Calculated properties

Sc5Ir4Ga in P4/mmm by DFT-PBEsol (remark: doubtful: the cell is unstable against strain in DFT) → stiffness matrix element C11 110.2 GPa, stiffness matrix element C12 223.8 GPa, stiffness matrix element C13 113.9 GPa, stiffness matrix element C33 207.3 GPa, stiffness matrix element C44 86.08 GPa
Bi2PbSnO6 in R3 by MACE-MPA-0 (machine-learned potential) (remark: doubtful: the cell is unstable against strain in DFT) → stiffness matrix element C11 103.9 GPa, stiffness matrix element C12 113.1 GPa, stiffness matrix element C13 59.20 GPa, stiffness matrix element C33 78.89 GPa, stiffness matrix element C44 18.57 GPa
CoRuSi2Sr2 in P-4m2 by PET-OMat-S (machine-learned potential) → stiffness matrix element C11 120.2 GPa, stiffness matrix element C12 26.64 GPa, stiffness matrix element C13 -12.86 GPa, stiffness matrix element C33 -58.85 GPa, stiffness matrix element C44 -120.9 GPa
MgS in F-43m by DFT-HSE06 (remark: doubtful: the differences between the cells may be largely numerical noise or rounding) → stiffness matrix element C11 79.02 GPa, stiffness matrix element C12 55.75 GPa
gamma-Ag2WO4 in Fd-3m by PET-OMat-S (machine-learned potential) → stiffness matrix element C11 62.51 GPa, stiffness matrix element C12 67.69 GPa, stiffness matrix element C44 9.25 GPa, highest Γ-point phonon frequency of the simulation cell 848.4 1/cm
AgGaZn2 in P4/mmm by MACE-MPA-0 (machine-learned potential) → stiffness matrix element C11 69.15 GPa, stiffness matrix element C12 75.63 GPa, stiffness matrix element C13 57.61 GPa, stiffness matrix element C33 133.0 GPa, stiffness matrix element C44 33.18 GPa
NbNiCuAl in F-43m by SevenNet-0 (machine-learned potential) → stiffness matrix element C11 144.8 GPa, stiffness matrix element C12 167.6 GPa, stiffness matrix element C44 29.81 GPa
SrAg2Te2 in P-3m1 by DFT-PBEsol (remark: doubtful: the cell is unstable against strain in DFT) → stiffness matrix element C11 70.52 GPa, stiffness matrix element C12 39.33 GPa, stiffness matrix element C13 34.23 GPa, stiffness matrix element C33 68.29 GPa, stiffness matrix element C44 -19.69 GPa
HfRhNiSn in F-43m by SevenNet-0 (machine-learned potential) → stiffness matrix element C11 128.6 GPa, stiffness matrix element C12 153.0 GPa, stiffness matrix element C44 -17.54 GPa
K2MnF5 in P4/mmm by CHGNet 0.3.0 (machine-learned potential) (remark: not the ground state) → stiffness matrix element C11 31.50 GPa, stiffness matrix element C12 4.39 GPa, stiffness matrix element C13 8.65 GPa, stiffness matrix element C33 72.57 GPa, stiffness matrix element C44 -5.95 GPa, highest Γ-point phonon frequency of the simulation cell 419.4 1/cm
TaCoNi in I4mm by EAM (force field) (remark: doubtful: it relaxed to a cell whose proportions differ from the given one's by over 8%) → stiffness matrix element C11 133.3 GPa, stiffness matrix element C12 167.3 GPa, stiffness matrix element C13 131.7 GPa, stiffness matrix element C33 176.9 GPa, stiffness matrix element C44 75.52 GPa
FeLaO6Sr2 in Fm-3m by DFT-HSE06 (remark: not the ground state) → stiffness matrix element C11 274.4 GPa, stiffness matrix element C12 70.37 GPa, maximum spin magnetic moment on a single atom 2.890 μ_B